phonons alone in r2SCAN, at 300 K predicts that InRhCa (Pnma, orthorhombic) has a conduction-electron mean free path at 300 K calculated with r2SCAN plus any correction for spin-orbit interaction of 9.1 nm and an intrinsic (phonon-limited) resistivity ρ at 300 K of 18.53 micro-ohm cm.
phonons alone in r2SCAN, at 300 K gives Sc2In2S (R-3m) a conduction-electron mean free path at 300 K calculated with r2SCAN plus any correction for spin-orbit interaction of 2.9 nm and an intrinsic (phonon-limited) resistivity ρ at 300 K of 66.55 micro-ohm cm.
the Boltzmann equation for a metal (on r2SCAN's electron-phonon coupling, with PBEsol's spin-orbit correction) predicts that SnZrTe (P4/nmm, tetragonal) has a conduction-electron mean free path at 300 K calculated with r2SCAN plus any correction for spin-orbit interaction of 14.0 nm, an intrinsic (phonon-limited) resistivity ρ at 300 K of 37.16 micro-ohm cm, a 300 K resistivity of 8-nm-wide square nanowires from r2SCAN, corrected for spin-orbit interaction where applicable of 73.3 micro-ohm cm, a Drude relaxation time at 300 K (r2SCAN, with any spin-orbit correction) of 35.9 fs, a ρ_max/ρ_min over directions (r2SCAN, SOC-corrected where applicable) of 9.20 and a minimum over directions of the phonon-limited resistivity ρ at 300 K (r2SCAN, with SOC correction if any) of 26.12 micro-ohm cm.
the Boltzmann equation for a metal (on r2SCAN's electron-phonon coupling, with PBEsol's spin-orbit correction) gives Bi₅Th₄Ca (Immm, orthorhombic) a conduction-electron mean free path at 300 K calculated with r2SCAN plus any correction for spin-orbit interaction of 5.0 nm, a phonon-limited electrical resistivity at 300 K (r2SCAN, including any spin-orbit correction) of 53.03 micro-ohm cm, a 300 K resistivity of 8-nm-wide square nanowires from r2SCAN, corrected for spin-orbit interaction where applicable of 52.4 micro-ohm cm, a Drude relaxation time at 300 K (r2SCAN, with any spin-orbit correction) of 9.9 fs, a maximum-to-minimum directional resistivity ratio of 1.97 and a smallest principal value of the phonon-limited resistivity tensor at 300 K of 41.78 micro-ohm cm.
phonons alone in r2SCAN, at 300 K gives GaRhLi₂ (F-43m, cubic) a conduction-electron mean free path at 300 K calculated with r2SCAN plus any correction for spin-orbit interaction of 12.0 nm and a phonon-limited electrical resistivity at 300 K (r2SCAN, including any spin-orbit correction) of 8.26 micro-ohm cm.
the Boltzmann equation for a metal (on r2SCAN's electron-phonon coupling, with PBEsol's spin-orbit correction) predicts that Th₅GeAs₄ (Immm, orthorhombic) has a conduction-electron mean free path at 300 K calculated with r2SCAN plus any correction for spin-orbit interaction of 7.4 nm, a phonon-limited electrical resistivity at 300 K (r2SCAN, including any spin-orbit correction) of 20.55 micro-ohm cm, a 300 K resistivity of 8-nm-wide square nanowires from r2SCAN, corrected for spin-orbit interaction where applicable of 28.2 micro-ohm cm, a Drude relaxation time at 300 K (r2SCAN, with any spin-orbit correction) of 11.0 fs, a maximum-to-minimum directional resistivity ratio of 1.18 and a smallest principal value of the phonon-limited resistivity tensor at 300 K of 18.96 micro-ohm cm.
the Boltzmann equation for a metal (on r2SCAN's electron-phonon coupling, with PBEsol's spin-orbit correction) gives Hf2SiAs3 (P-4m2) a conduction-electron mean free path at 300 K calculated with r2SCAN plus any correction for spin-orbit interaction of 7.6 nm, an intrinsic (phonon-limited) resistivity ρ at 300 K of 33.85 micro-ohm cm, a 300 K resistivity of 8-nm-wide square nanowires from r2SCAN, corrected for spin-orbit interaction where applicable of 46.6 micro-ohm cm, a Drude relaxation time at 300 K (r2SCAN, with any spin-orbit correction) of 10.3 fs, a ρ_max/ρ_min over directions (r2SCAN, SOC-corrected where applicable) of 6.26 and a minimum over directions of the phonon-limited resistivity ρ at 300 K (r2SCAN, with SOC correction if any) of 24.37 micro-ohm cm.
the Boltzmann equation for a metal (on r2SCAN's electron-phonon coupling, with PBEsol's spin-orbit correction) predicts that Zr₂Y₃Sb₃ (P6₃/mcm, hexagonal) has a conduction-electron mean free path at 300 K calculated with r2SCAN plus any correction for spin-orbit interaction of 8.2 nm, a phonon-limited electrical resistivity at 300 K (r2SCAN, including any spin-orbit correction) of 31.39 micro-ohm cm, a 300 K resistivity of 8-nm-wide square nanowires from r2SCAN, corrected for spin-orbit interaction where applicable of 31.5 micro-ohm cm, a Drude relaxation time at 300 K (r2SCAN, with any spin-orbit correction) of 17.2 fs, a maximum-to-minimum directional resistivity ratio of 1.71 and a smallest principal value of the phonon-limited resistivity tensor at 300 K of 22.72 micro-ohm cm.
phonons alone in r2SCAN, at 300 K predicts that RhNi₂Ca₂ (Immm, orthorhombic) has a conduction-electron mean free path at 300 K calculated with r2SCAN plus any correction for spin-orbit interaction of 17.0 nm and a phonon-limited electrical resistivity at 300 K (r2SCAN, including any spin-orbit correction) of 13.91 micro-ohm cm.
phonons alone in r2SCAN, at 300 K gives Y₅P₄Se (Immm, orthorhombic) a conduction-electron mean free path at 300 K calculated with r2SCAN plus any correction for spin-orbit interaction of 19.2 nm and a phonon-limited electrical resistivity at 300 K (r2SCAN, including any spin-orbit correction) of 17.70 micro-ohm cm.
the Boltzmann equation for a metal (on r2SCAN's electron-phonon coupling, with PBEsol's spin-orbit correction) gives Sn₃Sr (R-3m, rhombohedral) a conduction-electron mean free path at 300 K calculated with r2SCAN plus any correction for spin-orbit interaction of 3.4 nm, a phonon-limited electrical resistivity at 300 K (r2SCAN, including any spin-orbit correction) of 96.87 micro-ohm cm, a 300 K resistivity of 8-nm-wide square nanowires from r2SCAN, corrected for spin-orbit interaction where applicable of 107.1 micro-ohm cm, a Drude relaxation time at 300 K (r2SCAN, with any spin-orbit correction) of 5.1 fs, a maximum-to-minimum directional resistivity ratio of 1.25 and a smallest principal value of the phonon-limited resistivity tensor at 300 K of 83.98 micro-ohm cm.
phonons alone in r2SCAN, at 300 K predicts that Nb3Ge2 (P4/mbm) has a conduction-electron mean free path at 300 K calculated with r2SCAN plus any correction for spin-orbit interaction of 2.7 nm and a phonon-limited electrical resistivity at 300 K (r2SCAN, including any spin-orbit correction) of 63.89 micro-ohm cm.
the Boltzmann equation for a metal (on r2SCAN's electron-phonon coupling, with PBEsol's spin-orbit correction) predicts that AlIrY (Pnma, orthorhombic) has a conduction-electron mean free path at 300 K calculated with r2SCAN plus any correction for spin-orbit interaction of 3.8 nm, a phonon-limited electrical resistivity at 300 K (r2SCAN, including any spin-orbit correction) of 60.12 micro-ohm cm, a 300 K resistivity of 8-nm-wide square nanowires from r2SCAN, corrected for spin-orbit interaction where applicable of 39.0 micro-ohm cm, an electron momentum relaxation time at 300 K (Drude model) of 9.0 fs, a ρ_max/ρ_min over directions (r2SCAN, SOC-corrected where applicable) of 6.78 and a minimum over directions of the phonon-limited resistivity ρ at 300 K (r2SCAN, with SOC correction if any) of 31.68 micro-ohm cm.
the Boltzmann equation for a metal (on r2SCAN's electron-phonon coupling, with PBEsol's spin-orbit correction) predicts that TiHf₂C₃ (P-3m1, trigonal) has a conduction-electron mean free path at 300 K calculated with r2SCAN plus any correction for spin-orbit interaction of 21.2 nm, an intrinsic (phonon-limited) resistivity ρ at 300 K of 15.27 micro-ohm cm, a 300 K resistivity of 8-nm-wide square nanowires from r2SCAN, corrected for spin-orbit interaction where applicable of 51.2 micro-ohm cm, a Drude relaxation time at 300 K (r2SCAN, with any spin-orbit correction) of 25.7 fs, a ρ_max/ρ_min over directions (r2SCAN, SOC-corrected where applicable) of 1.03 and a minimum over directions of the phonon-limited resistivity ρ at 300 K (r2SCAN, with SOC correction if any) of 14.93 micro-ohm cm.
As measured, AlTa4C3 (P63/mmc) has a resistivity of 35.4 μΩ cm (α, 273 K). the Boltzmann equation for a metal (on r2SCAN's electron-phonon coupling, with PBEsol's spin-orbit correction) predicts that AlTa₄C₃ MAX phase has a conduction-electron mean free path at 300 K calculated with r2SCAN plus any correction for spin-orbit interaction of 3.8 nm, an intrinsic (phonon-limited) resistivity ρ at 300 K of 56.57 micro-ohm cm, a 300 K resistivity of 8-nm-wide square nanowires from r2SCAN, corrected for spin-orbit interaction where applicable of 66.4 micro-ohm cm, a Drude relaxation time at 300 K (r2SCAN, with any spin-orbit correction) of 8.2 fs, a ρ_max/ρ_min over directions (r2SCAN, SOC-corrected where applicable) of 1.77 and a minimum over directions of the phonon-limited resistivity ρ at 300 K (r2SCAN, with SOC correction if any) of 48.37 micro-ohm cm.
the Boltzmann equation for a metal (on r2SCAN's electron-phonon coupling, with PBEsol's spin-orbit correction) gives Re7B3 (P63mc) a conduction-electron mean free path at 300 K calculated with r2SCAN plus any correction for spin-orbit interaction of 1.8 nm, an intrinsic (phonon-limited) resistivity ρ at 300 K of 101.18 micro-ohm cm, a 300 K resistivity of 8-nm-wide square nanowires from r2SCAN, corrected for spin-orbit interaction where applicable of 116.5 micro-ohm cm, a Drude relaxation time at 300 K (r2SCAN, with any spin-orbit correction) of 6.0 fs, a ρ_max/ρ_min over directions (r2SCAN, SOC-corrected where applicable) of 1.10 and a minimum over directions of the phonon-limited resistivity ρ at 300 K (r2SCAN, with SOC correction if any) of 98.17 micro-ohm cm.